{"formula": "monoclinic Fe₃Al₄", "sg": "C2/m, no. 12", "case": "neutral V_Fe (next to 7 Al and 5 Fe), 42-atom cell", "xc": "PBEsol+DMFT", "largest lasting magnetic moment of any d shell in the paramagnetic regime [Bohr magnetons]": 1.493, "maximum instantaneous local moment of a d shell [Bohr magnetons]": 2.127}
{"formula": "hexagonal Na₂NbVS₄", "sg": "P-6m2, no. 187", "xc": "PBEsol+DMFT", "largest lasting magnetic moment of any d shell in the paramagnetic regime [Bohr magnetons]": 0.194, "maximum instantaneous local moment of a d shell [Bohr magnetons]": 1.875}
{"formula": "Ru2CuAl3", "sg": "P4/mmm", "case": "(110) surface, 8.6 Å film", "xc": "PBEsol+DMFT", "largest lasting magnetic moment of any d shell in the paramagnetic regime [Bohr magnetons]": 0.081, "maximum instantaneous local moment of a d shell [Bohr magnetons]": 1.415, "quasi-particle mass in units of the bare band mass": 1.105}
{"formula": "(001)-oriented tetragonal Rh₈Co surface", "sg": "I4/mmm, no. 139", "case": "3.7 Å film", "xc": "PBEsol+DMFT", "remark": "not the ground state", "largest lasting magnetic moment of any d shell in the paramagnetic regime [Bohr magnetons]": 1.565, "maximum instantaneous local moment of a d shell [Bohr magnetons]": 1.917, "quasi-particle mass in units of the bare band mass": 2.154}
{"formula": "tetragonal RuCo₂Ni", "sg": "P4/mmm, no. 123", "case": "Au_Ru, 25% Au", "xc": "PBEsol+DMFT", "largest lasting magnetic moment of any d shell in the paramagnetic regime [Bohr magnetons]": 0.900, "maximum instantaneous local moment of a d shell [Bohr magnetons]": 1.673}
{"formula": "rhombohedral Mg₂FeTaO₆", "sg": "R3, no. 146", "case": "Cl_O (site 1 of 2), 4.17% Cl", "xc": "PBEsol+DMFT", "remark": "not the ground state", "largest lasting magnetic moment of any d shell in the paramagnetic regime [Bohr magnetons]": 4.754, "maximum instantaneous local moment of a d shell [Bohr magnetons]": 4.777}
{"formula": "monoclinic Ti₂VS₄Te₂", "sg": "C2/m, no. 12", "xc": "PBEsol+DMFT", "largest lasting magnetic moment of any d shell in the paramagnetic regime [Bohr magnetons]": 1.989, "maximum instantaneous local moment of a d shell [Bohr magnetons]": 2.448}
{"formula": "tetragonal SrLaTi₂O₆", "sg": "P4/mmm, no. 123", "xc": "PBEsol+DMFT", "largest lasting magnetic moment of any d shell in the paramagnetic regime [Bohr magnetons]": 0.164, "maximum instantaneous local moment of a d shell [Bohr magnetons]": 1.266, "quasi-particle mass in units of the bare band mass": 1.350}
{"formula": "tetragonal Sc₂V₂Ge₂N", "sg": "I4/mmm, no. 139", "xc": "PBEsol+DMFT", "largest lasting magnetic moment of any d shell in the paramagnetic regime [Bohr magnetons]": 0.454, "maximum instantaneous local moment of a d shell [Bohr magnetons]": 1.890}
{"formula": "tetragonal MnFe₅CoNi₅", "sg": "P4mm, no. 99", "case": "Cu_Ni (site 2 of 5), 20% Cu", "xc": "PBEsol+DMFT", "largest lasting magnetic moment of any d shell in the paramagnetic regime [Bohr magnetons]": 2.080, "maximum instantaneous local moment of a d shell [Bohr magnetons]": 2.495}
{"formula": "Fe4CoNi3B4", "sg": "Amm2", "case": "neutral B-on-Fe antisite (next to 4 B, 1 Co, 3 Fe and 7 Ni), 36-atom cell", "xc": "PBEsol+DMFT", "largest lasting magnetic moment of any d shell in the paramagnetic regime [Bohr magnetons]": 1.192, "maximum instantaneous local moment of a d shell [Bohr magnetons]": 2.069}
{"formula": "antiperovskite Ti₃TlC", "xc": "PBEsol+DMFT", "largest lasting magnetic moment of any d shell in the paramagnetic regime [Bohr magnetons]": 0.195, "maximum instantaneous local moment of a d shell [Bohr magnetons]": 1.613, "quasi-particle mass in units of the bare band mass": 1.269}
{"formula": "orthorhombic Co₂Si", "case": "Al_Co (site 2 of 2), 1 in 16", "xc": "PBEsol+DMFT", "largest lasting magnetic moment of any d shell in the paramagnetic regime [Bohr magnetons]": 0.273, "maximum instantaneous local moment of a d shell [Bohr magnetons]": 1.400}
{"formula": "BaDy2NiO5", "sg": "Immm", "xc": "PBEsol+DMFT", "largest lasting magnetic moment of any d shell in the paramagnetic regime [Bohr magnetons]": 1.829, "maximum instantaneous local moment of a d shell [Bohr magnetons]": 1.883}
{"formula": "monoclinic LaZr₂CrN₄", "sg": "P2₁/m, no. 11", "xc": "PBEsol+DMFT", "largest lasting magnetic moment of any d shell in the paramagnetic regime [Bohr magnetons]": 0.689, "maximum instantaneous local moment of a d shell [Bohr magnetons]": 2.010}
{"formula": "hexagonal MnPt₃", "sg": "P6₃/mmc, no. 194", "case": "Cr_Mn, 25% Cr", "xc": "PBEsol+DMFT", "largest lasting magnetic moment of any d shell in the paramagnetic regime [Bohr magnetons]": 3.895, "maximum instantaneous local moment of a d shell [Bohr magnetons]": 4.011}